First-principles data

We ran HSE06+D3(BJ) on PtSeS (P3m1) (remark: doubtful: it includes the strain energy of another functional's geometry) and found that its E_mix (ref. PtS2 and PtSe2, both P-3m1) is 12.39 meV atom⁻¹.